Relaxed structures from a DFT study of B on Si's site next to N on O's site in HfSiO4 (I41/amd)

They can include metastable forms, forms that only their symmetry keeps from distorting, and reference structures, such as a clean host or a free molecule. Many lattices were held, and may come from another functional. Learned potentials proposed many of the starting structures, and made any amorphous part.

A supercell with the defect (1 B, 30 Hf, 1 N, 119 O and 29 Si atoms, charge -1, net moment 1 μB), relaxed in HSE06:
180
Lattice="9.8718 3.2906 8.9562 3.2906 -9.8718 -8.9562 -3.2906 9.8718 -8.9562" pbc="T T T"
O 0.002 0.431 -16.753
Si 0 1.645 -15.673
O 1.24 -1.648 -15.258
O 1.213 1.649 -14.592
Hf 3.294 1.651 -14.184
O 3.278 -0.423 -13.761
O -0.009 3.724 -13.1
Si 3.287 -1.642 -12.689
Hf 0 1.645 -12.69
O 2.069 -4.939 -12.27
O 4.503 1.641 -12.288
O 2.075 1.653 -12.275
O 4.497 -1.652 -11.614
O 2.074 -1.648 -11.608
Si 3.286 -4.934 -11.193
Si 3.295 1.648 -11.201
Hf -0.002 4.94 -11.191
O 0.002 0.432 -10.785
O 6.587 0.429 -10.822
O -0.003 2.86 -10.783
O 6.59 2.857 -10.781
O 3.289 -6.15 -10.115
O 3.279 -3.722 -10.111
O 3.291 0.432 -10.12
O 3.297 2.86 -10.119
Hf 3.289 -8.227 -9.702
Hf 3.305 -1.646 -9.702
Si 0 1.645 -9.703
Si 6.593 1.632 -9.721
Hf 3.29 4.95 -9.697
O 1.217 -1.649 -9.29
O 5.358 -1.643 -9.291
O -1.215 4.944 -9.287
O 1.211 4.931 -9.288
O 5.367 4.928 -9.291
O 5.356 -4.922 -8.625
O 1.215 1.648 -8.624
O 5.378 1.627 -8.634
O 7.806 1.625 -8.632
O -1.2 8.231 -8.618
Hf 3.264 -4.933 -8.202
Si 6.582 -1.646 -8.23
Hf 3.299 1.648 -8.217
Si -0.002 4.941 -8.206
Si 6.58 4.935 -8.21
O 3.288 -7.013 -7.798
O 3.285 -2.857 -7.793
O 3.29 -0.428 -7.797
O 3.291 3.718 -7.803
O 3.288 6.14 -7.785
O 6.579 -2.855 -7.134
O 6.585 -0.437 -7.133
O -0.012 3.721 -7.131
O 6.594 3.713 -7.138
O 6.562 6.144 -7.122
O 0.016 6.151 -7.12
Hf 6.569 -4.927 -6.725
Si 3.29 -1.641 -6.715
Hf -0.001 1.646 -6.718
Hf 6.594 1.636 -6.729
Si 3.289 4.927 -6.711
Hf 0.088 8.235 -6.681
O 2.05 -4.935 -6.301
O 4.487 -4.932 -6.305
O 2.081 1.646 -6.307
O 4.511 1.643 -6.311
O 8.675 1.64 -6.307
O 2.142 8.282 -6.23
O 4.439 8.281 -6.23
O 2.079 -1.64 -5.633
O 4.505 -1.644 -5.634
O 8.658 -1.649 -5.632
O 2.065 4.891 -5.643
O 4.512 4.89 -5.645
O 8.657 4.933 -5.637
B 3.291 8.284 -5.258
Si 3.267 -4.933 -5.226
Hf 6.581 -1.646 -5.224
Si 3.297 1.647 -5.226
Si 9.894 1.641 -5.227
Hf -0.001 4.936 -5.224
Hf 6.577 4.931 -5.229
O 6.571 -6.146 -4.817
O 6.574 -3.721 -4.815
O 0.005 0.433 -4.814
O 6.588 0.43 -4.816
O -0.003 2.859 -4.812
O 6.59 2.856 -4.817
O 0.005 7.012 -4.808
O 6.576 7.009 -4.81
N 3.29 7.081 -4.28
O 3.291 9.415 -4.256
O 3.283 -3.72 -4.139
O 9.869 -3.731 -4.143
O 3.295 0.43 -4.145
O 9.879 0.427 -4.14
O 3.294 2.855 -4.142
O 9.879 2.857 -4.145
Hf 3.287 4.965 -3.753
Si 6.575 -4.935 -3.733
Hf 9.863 -1.655 -3.721
Hf 3.3 -1.642 -3.722
Si 0 1.645 -3.731
Si 6.587 1.644 -3.735
Si 6.585 8.226 -3.734
O 1.224 -1.639 -3.313
O 5.372 -1.645 -3.313
O 7.79 -1.648 -3.313
O 1.207 4.947 -3.322
O 5.366 4.946 -3.326
O 7.794 4.934 -3.321
O 5.362 -4.937 -2.652
O 7.791 -4.938 -2.655
O 1.214 1.645 -2.651
O 5.371 1.647 -2.657
O 7.8 1.646 -2.655
O 5.375 8.219 -2.658
O 7.798 8.225 -2.651
Hf 3.291 8.235 -2.356
Hf 9.867 -4.959 -2.246
Si 6.581 -1.647 -2.215
Hf 9.874 1.64 -2.236
Hf 3.294 1.658 -2.242
Si 6.578 4.938 -2.242
O 3.311 -2.854 -1.814
O 9.852 -2.866 -1.818
O 3.311 -0.427 -1.816
O 9.852 -0.439 -1.814
O 3.283 3.723 -1.818
O 3.285 6.157 -1.847
O 6.579 -2.868 -1.15
O 6.583 -0.423 -1.154
O 6.575 3.723 -1.165
O 6.584 6.15 -1.16
O 6.59 10.302 -1.16
Si 3.279 4.951 -0.756
Si 9.852 -1.655 -0.73
Si 3.311 -1.639 -0.729
Hf 6.582 1.635 -0.747
Hf 6.568 8.227 -0.745
O 11.087 -4.931 -0.332
O 2.074 1.641 -0.333
O 4.503 1.654 -0.336
O 8.662 1.653 -0.335
O 4.515 8.227 -0.335
O 11.071 -1.651 0.338
O 8.658 4.935 0.333
O 4.495 4.951 0.329
O 4.52 -1.641 0.367
O 8.642 -1.649 0.367
Si 3.29 1.649 0.746
Si 9.875 1.645 0.748
Hf 6.574 4.938 0.742
Hf 6.608 11.514 0.752
Hf 6.581 -1.635 0.875
O 6.584 0.461 1.144
O 6.581 2.875 1.152
O 6.583 7.012 1.161
O 6.587 9.439 1.163
O 3.298 0.44 1.833
O 9.866 0.436 1.833
O 3.28 2.868 1.82
O 9.881 2.863 1.824
Si 6.583 1.66 2.233
Si 6.582 8.224 2.242
Hf 9.784 -1.642 2.274
O 5.361 4.936 2.649
O 7.792 4.933 2.651
O 5.362 1.67 3.302
O 7.804 1.67 3.304
O 7.794 8.222 3.324
Hf 9.874 1.646 3.732
Si 6.576 4.921 3.733
O 9.885 -0.425 4.152
O 6.579 3.706 4.81
Hf 6.584 1.566 5.181
O 8.667 1.639 5.628
O 8.659 4.934 6.306
Si 9.875 1.645 6.716
O 9.873 2.859 7.797
